{"compound": "cubic Rb₂LiLaH₆", "space_group": "#225", "method": "DFT-HSE06", "calculated energy gap [eV]": 2.82}
{"compound": "monoclinic Na₂In₂SiSe₆", "space_group": "#9", "method": "r²SCAN+rVV10", "calculated energy gap [eV]": 2.14}